{"compound": "monoclinic zirconium oxide", "system": "Ta–Cl defect pair (Ta_Zr–Cl_O), charge 0, spin 1, on the O site with 3 Zr at a mean 2.09 Å, about C1 symmetry, nucleus: O with 3 Zr at 2.15 to 2.21 Å and 1 Ta at 2.16 Å, 2.16 Å from the atom with the most spin", "method": "DFT-HSE06", "a_iso(¹⁷O) [MHz]": -0.36, "electron–nuclear dipolar coupling constant T for ¹⁷O (A∥ = A_iso + 2T) [MHz]": 2.50, "N↑ − N↓ in the atom's Voronoi cell [electrons]": 0.083, "net p-electron spin within the atom's projector augmented-wave sphere [electrons]": 0.020}